Computed values

Within revPBE, CaO6Sn2Sr (Fm-3m) (remark: doubtful: the cell and its end members may not have kept one structure) is found to have an energy relative to the composition-weighted average of CaSnO3 and SrSnO3 in their Pm-3m forms of 1.408 meV atom⁻¹.